Calculated properties

r2SCAN meta-GGA predicts that the (110) surface of ZrSn2O6 (Cmmm) has an E_surf of 1.47 J m-2.